Simulation summary

Formula	Case	Theory	Remark	N_broken (back bonds, per cell)
initially bare Rh(100), after adsorbing 3.5 Cl per nm²	1.15 nm² cell	r2SCAN+rVV10	its electronic state is in doubt	0
rearranged bare monoclinic ZrO2(001) after replacement of 0.9 O/nm² with 2 Br each	1.07 nm² slab cell	r2SCAN+rVV10	-	0
hydroxylated rutile SnO2(110) carrying 4.7 atop and 4.7 bridging OH per square nanometre, after 0.8 OH per square nanometre were swapped for Br	1.29 nm² slab cell	r2SCAN+rVV10	sensitive to the slab's thickness	0
initially bare Cu2O(111), after adsorbing 2.4 HCl per nm²	1.24 nm² cell	r2SCAN+rVV10	a rebuilt layer, which a real surface needn't reach	13
Si(111):F with one F on every top-layer Si atom, plus 3.5 adsorbed F per nm²	1.15 nm² slab cell	r2SCAN+rVV10	a rebuilt layer, which a real surface needn't reach	7